Calculations on rhombohedral calcium nickel silicide Ca$_{3}$Ni$_{7}$Si$_{2}$ (R$\bar{3}$m, #166) with MACE-MPA-0 (machine-learned potential) yield an atomic volume of 15 Å^3/atom. With WC, we obtain for Cu8SiGe (P4/m) an atomic volume of 12 Å^3/atom. With SevenNet-l3i5 (machine-learned potential), we obtain for Pd4CuIn3 (P4/mmm) an atomic volume of 17 Å^3/atom. Calculations on Sc2MnMoO6 (R3) with PET-OMat-S (machine-learned potential) yield an atomic volume of 12 Å^3/atom.